First-principles data

gaseous CdO, name: cadmium monoxide / ωB97M-V//ωB97X-D3(BJ) (remark: not checked against measurements; spin-contaminated; not a one-electron transition, so may not be a spectrum's first strong band; the neutral has a lower form) / vertical electron affinity 2.03 eV
gaseous CoClBr2, name: dibromochlorocobalt / r²SCAN-D4//ωB97X-D3(BJ) (remark: not checked against measurements; not a one-electron transition, so may not be a spectrum's first strong band) / vertical electron affinity 3.52 eV / anion vertical detachment energy 4.06 eV
gaseous ScCl2, name: scandium dichloride / r²SCAN-D4//ωB97X-D3(BJ) (remark: not checked against measurements; not a one-electron transition, so may not be a spectrum's first strong band) / vertical electron affinity 1.42 eV
gaseous Mo(CO)5(PF3), name: pentacarbonyl(trifluorophosphine)molybdenum / ωB97M-V//ωB97X-D3(BJ) (remark: not checked against measurements) / vertical electron affinity 0.02 eV / adiabatic electron affinity 0.49 eV / anion vertical detachment energy 1.67 eV